Ta3Hf2C5 (I4/mmm), O substituting for C (next to 6 Ta), 20% O by DFT (r2SCAN) -> unit-cell edge length a 3.202 Å, unit-cell parameter c 22.72 Å, mean dopant–neighbour distance over the 6 closest atoms 2.300 Å, per-atom volume change ΔV/V0 0.243 %
WZ indium(III) phosphide, neutral Va_P, supercell of 36 atoms, under indium-rich conditions by DFT (PBE) (remark: doubtful) -> formation energy 1.89 eV
AlGa3O6 (Pm) by DFT (PBEsol) -> mean separation ⟨d⟩ between aluminum and its 5 closest neighbors 1.997 Å, mean separation ⟨d⟩ between gallium and its 5 closest neighbors 1.950 Å
(100) CaPd2As2 surface (I4/mmm), 8.6 Å slab by DFT (PBEsol) -> work function Φ 4.19 eV